First-principles data

HSE06 predicts that Ca6ZrO8 (Fm-3m, No. 225) has a volume of 14.5 A^3/atom.